First-principles data

Calculations on Ba2 O6 Re1 Sr1 (R-3) with r²SCAN yield a spin splitting between the valence band edges of 2.58 eV and a CBM offset between the two spin channels of 0.11 eV.
Calculations on O8 Se2 Sr1 Tl2 (R-3m) with r²SCAN yield a Se-site Vzz of 0.095 ×10²¹ V/m² and an asymmetry parameter η of the Se EFG tensor of 0.00.
Calculations on Cu1 Pt3 Zn1 (C2/c) with r²SCAN yield a heat of formation of -0.31 eV atom⁻¹.
Calculations on Ag1 Cl6 In1 K2 (P2_1/c) with r²SCAN+rVV10 yield a K 3p electron count per atom (filled states) of 6.0, a DOS-weighted average of E − E_VBM over occupied K 3p states of -12.12 eV, an Ag 4d electron count per atom (filled states) of 9.9, a DOS-weighted average of E − E_VBM over occupied Ag 4d states of -1.72 eV, an In 5s electron count per atom (filled states) of 0.8 and a DOS-weighted average of E − E_VBM over occupied In 5s states of -6.95 eV.